DFT results

[ωB97X-D3(BJ)] insertion NiCl2(g) + SiF2(g) → Ni(SiClF2)Cl(g) (remark: the bond is only partly broken in the product): net atomic charge of Ni in the product from Hirshfeld population analysis = 0.07 e, net atomic charge of Si in the product from Hirshfeld population analysis = 0.50 e